Simulation summary

Formula, Space group, System, Theory, Remark, Result
InPbIO6, "P312, trigonal", -, "r²SCAN with the gap of HSE06, with independent particles", -, highest principal refractive index at 450 nm 2.17
V-phase Ni4Nb4Si7, -, -, r2SCAN, -, net magnetic moment 0.00 μB per atom
CuBS2, I-42d, temperature: 300, HSE06, -, lattice thermal conductivity along c at 300 K by the Boltzmann equation in HSE06 12.04 W/(m K)
ilmenite CdSnO3, R-3, -, r²SCAN+U, -, shear modulus 49 GPa; Young's modulus 134 GPa
L12 Ir3Ti, "Pm-3m, cubic", -, r2SCAN, -, width of the hyperbolic range of photon energy 0.00 eV; chroma C* 5; lightness L* 82; redness a* -1; yellowness b* -5; least plasma energy over polarisations 6.04 eV
Sb3S4Cl, "Cc, monoclinic", -, HSE06, -, theoretical band gap 2.90 eV
ScSb3Te6, "R-3m, rhombohedral", -, AMSET (on r²SCAN's bands), -, mobility of electrons in the photodiode 59.4 cm²/(V s); mobility of holes in the photodiode 63.1 cm²/(V s)
MgB, R-3m, -, r²SCAN+rVV10, -, "spin polarisation of the current, negative for the minority spin 0.00 %; root-mean-square Fermi velocity 8.34 10⁵ m/s; lowest plasma frequency of any direction 5.00 eV; resistivity times mean free path 13.5 10⁻¹⁶ Ω m²; resistivity times mean free path, along the best axis 12.2 10⁻¹⁶ Ω m²; resistivity times mean free path, along the worst axis 17.4 10⁻¹⁶ Ω m²"
LuYO4, "Cm, monoclinic", "element: O, site: O3", the Bethe-Salpeter equation for an X-ray absorption spectrum (on r²SCAN's bands), at one of O's 4 sites, cross-section at the first peak of the O K edge by the Bethe-Salpeter equation 5.45 Mb
pyrochlore Ru2Gd2O7, -, (210) face, r2SCAN, may be polar, surface energy 1.72 J/m²
Mn3Tl2F8, "R-3m, rhombohedral", -, r²SCAN+U, -, formation energy -2.60 eV per atom
SnLaO, "P4/nmm, tetragonal", (101) face, r2SCAN, -, surface energy 0.67 J/m²